DFT results

| crystal | case | theory | remark | transition-state Ru–C bond length for the bond being broken [Å] | TS imaginary mode frequency with a frozen slab (absolute value) [cm⁻¹] | transition-state net Bader charge of the adsorbate [e] | zero-point energy correction to the forward activation energy [eV] |
|---|---|---|---|---|---|---|---|
| reaction Ru(EtCp)(dmpd)* → Ru(dmpd)* + (EtCp)* on Ru(10-15) precovered with 5.9 O per nm² | 1.69 nm² cell, dmpd: 2,4-dimethylpentadienyl | rev-vdW-DF2 | the barrier may be far too high, as the path may not begin at the reactant's lowest pose; the layer rearranges into a higher form than its reference, and a lower one may exist; the search may have missed a lower arrangement of the layer | 2.81 | 80 | -0.06 | -0.11 |